At the r2SCAN level, the (0001) face of Au₂Ta₂C (P-3m1, no. 164) (slab: large) shows an E_ads(F) from r2SCAN of -0.19 eV.